First-principles data

t-Hf0.5Zr0.5O2 (112) slab in vacuum (P42/nmc, 10 cation layers), indexed on a 3.6 × 3.6 × 5.2 Å cell, Hf and Zr in alternate planes, bare by r2SCAN+rVV10 (remark: not checked against measurements; it may have no barrier to the lower form; only metastable) => effective co-ordination number of cation layer 1, counting inwards from each face and averaging the two 5.2, effective co-ordination number of cation layer 2, counting inwards from each face and averaging the two 5.9, effective co-ordination number of cation layer 3, counting inwards from each face and averaging the two 6.6, effective co-ordination number of cation layer 4, counting inwards from each face and averaging the two 6.4, effective co-ordination number of cation layer 5, counting inwards from each face and averaging the two 6.6
unsupported (010) nanosheet comprising 6 cationic layers of orthorhombic Pca21-HfO2, polar axis c, at +1.5% biaxial strain, bare by r2SCAN+rVV10 (remark: not checked against measurements; it may have no barrier to the lower form; only metastable) => effective co-ordination number of cation layer 1, counting inwards from each face and averaging the two 5.3, effective co-ordination number of cation layer 2, counting inwards from each face and averaging the two 6.8, effective co-ordination number of cation layer 3, counting inwards from each face and averaging the two 6.8
a free-standing (010) film of 5 cation layers cut from monoclinic (P21/c) ZrO2, bare by r2SCAN+rVV10 (remark: not checked against measurements; it may have no barrier to the lower form; only metastable) => cation layer 1 effective coordination number (layers numbered from the higher-vacuum-level side) 5.2, cation layer 2 effective coordination number (layers numbered from the higher-vacuum-level side) 6.5, cation layer 3 effective coordination number (layers numbered from the higher-vacuum-level side) 6.6, cation layer 4 effective coordination number (layers numbered from the higher-vacuum-level side) 6.6, cation layer 5 effective coordination number (layers numbered from the higher-vacuum-level side) 5.1